First-principles data

the reaction Mo((CH3)3CN)(N(CH3)2)* → Mo((CH3)3CN)* + N(CH3)2* on Mo(110) by harmonic transition-state theory on optB88-vdW//rev-vdW-DF2 (remark: the same calculation in rev-vdW-DF2 missed its lab check on barriers; a bond is so stretched that an adsorbate may be little more than its pieces; a ligand is bound by another atom than usual) -> log10 of the reverse rate constant in s⁻¹ at 300 °C, per site at unit coverages 6.1
SiBrI3* → SiBrI2* + I* on Si-terminated TiSi(210) (b < c < a) by harmonic transition-state theory on r2SCAN+rVV10//rev-vdW-DF2 (remark: the same calculation in rev-vdW-DF2 missed its lab check on barriers; it probably has a faster way to split; further bonds break past the saddle) -> log10 of the reverse rate constant in s⁻¹ at 300 °C, per site at unit coverages 3.4, log10 of the reactive sticking probability at 300 °C 0.0
H abstraction from adsorbed cyclo[C(CH2CH3)CH2CH2CH2CH] giving adsorbed cyclo[C(CH2CH3)CH2CH2CHCH] and adsorbed H on Ru/Si-terminated CsCl-type RuSi(110) by harmonic transition-state theory on RPBE//rev-vdW-DF2 -> log10 of the reverse rate constant in s⁻¹ at 300 °C, per site at unit coverages 7.7, log10 of the reactive sticking probability at 300 °C -19.4
the reaction Ti(CH3)Cl2* → TiCl2* + CH3* on Si-terminated C54-TiSi2(111) by harmonic transition-state theory on rev-vdW-DF2 (remark: this method missed its lab check on barriers) -> log10 of the reverse rate constant in s⁻¹ at 300 °C, per site at unit coverages 8.1
reaction Hf(N(CH3)2)2* + H* → Hf(N(CH3)2)* + HN(CH3)2* on Si-terminated HfSi(210) (axes b < c < a) by harmonic transition-state theory on optB88-vdW//rev-vdW-DF2 (remark: the same calculation in rev-vdW-DF2 missed its lab check on barriers; no saddle was found on the path) -> log10 of the reverse rate constant in s⁻¹ at 300 °C, per site at unit coverages 8.6
AlHF* → AlH* + F* on Al/Ir-terminated IrAl(110) by harmonic transition-state theory on RPBE//rev-vdW-DF2 -> log10 of the reverse rate constant in s⁻¹ at 300 °C, per site at unit coverages 11.4
reaction HiPr-amd* → iPr-amd* + H* on Al/Co-terminated CoAl(110), HiPr-amd: N,N'-diisopropylacetamidine, iPr-amd: N,N'-diisopropylacetamidinate by harmonic transition-state theory on RPBE//rev-vdW-DF2 -> log10 of the reverse rate constant in s⁻¹ at 300 °C, per site at unit coverages 2.7, log10 of the reactive sticking probability at 300 °C -18.1
reaction [CH3][N]1[Si]2[N]([CH3])[C]12[CH3]* → cyclo[C(CH3)N(CH3)SiN(CH3)]* on Ru(10-11) by harmonic transition-state theory on optB88-vdW//rev-vdW-DF2 (remark: the same calculation in rev-vdW-DF2 missed its lab check on barriers; the barrier may be far too high, as the path may not begin at the reactant's lowest pose; further bonds break past the saddle) -> log10 of the reverse rate constant in s⁻¹ at 300 °C 8.5
IrCl3(a) + SiI3(a) → IrCl2(a) + SiClI3(a) step at the silicon-terminated (011) plane of IrSi (indexed with b < a < c) by harmonic transition-state theory on r2SCAN+rVV10//rev-vdW-DF2 (remark: the same calculation in rev-vdW-DF2 missed its lab check on barriers; a lower path, on which other bonds change too, may exist; the barrier may be far too high, as the path may not begin at the reactant's lowest pose; further bonds break past the saddle) -> log10 of the reverse rate constant in s⁻¹ at 300 °C, per site at unit coverages 9.8
dissociation of adsorbed SiI3OC(CH3)(CHC(CH3)(O)) into adsorbed SiI2OC(CH3)(CHC(CH3)(O)) and an adsorbed I atom on the Ni/Si-terminated (111) surface of NiSi by harmonic transition-state theory on RPBE//rev-vdW-DF2 (remark: the barrier may be too low, as DFT didn't follow the whole path) -> log10 of the reverse rate constant in s⁻¹ at 300 °C, per site at unit coverages -3.3, log10 of the reactive sticking probability at 300 °C -7.5
RhCl(PF3)2* → Rh(PF3)2* + Cl* on Rh(211) by harmonic transition-state theory on rev-vdW-DF2 (remark: this method missed its lab check on barriers; it probably has a faster way to split) -> log10 of the reverse rate constant in s⁻¹ at 300 °C, per site at unit coverages 6.8, log10 of the reactive sticking probability at 300 °C 0.0
AlH3I* → AlH2I* + H* on Al/Sc-terminated Al3Sc(111) by harmonic transition-state theory on r2SCAN+rVV10//rev-vdW-DF2 (remark: the same calculation in rev-vdW-DF2 missed its lab check on barriers; the saddle has no imaginary mode on a rigid slab) -> log10 of the reverse rate constant in s⁻¹ at 300 °C, per site at unit coverages 6.4
I abstraction from CuI* by Al(CH3CH(CH2)CH3)3* to produce Cu* and Al(CH3CH(CH2)CH3)3I* on the Al-terminated θ-CuAl2(001) slab by harmonic transition-state theory on r2SCAN+rVV10//rev-vdW-DF2 (remark: the same calculation in rev-vdW-DF2 missed its lab check on barriers; the surface itself rearranges; only an estimate, as no saddle converged; further bonds break past the saddle) -> log10 of the reverse rate constant in s⁻¹ at 300 °C, per site at unit coverages -1.6
AlI3* → AlI2* + I* step on the Al-terminated γ-TiAl(110) slab by harmonic transition-state theory on optB88-vdW//rev-vdW-DF2 (remark: the same calculation in rev-vdW-DF2 missed its lab check on barriers; it probably has a faster way to split; no saddle was found on the path; a reactant or product has no intact minimum) -> log10 of the reverse rate constant in s⁻¹ at 300 °C, per site at unit coverages 12.6
dissociation AlH2(Me-amd)* → AlH2* + Me-amd* on the Cu(111) surface, Me-amd: N,N'-dimethylacetamidinate by harmonic transition-state theory on r2SCAN+rVV10//rev-vdW-DF2 (remark: the same calculation in rev-vdW-DF2 missed its lab check on barriers; DFT didn't follow the whole path; a reactant or product has no intact minimum) -> log10 of the reverse rate constant in s⁻¹ at 300 °C, per site at unit coverages 11.7
elementary step MoF6* + SiI3* → MoF5* + SiFI3* on Si-terminated tetragonal MoSi2(112) by harmonic transition-state theory on rev-vdW-DF2 (remark: this method missed its lab check on barriers; an adsorbate has partly split; only an estimate, as no saddle converged; further bonds break past the saddle) -> log10 of the reverse rate constant in s⁻¹ at 300 °C, per site at unit coverages -6.9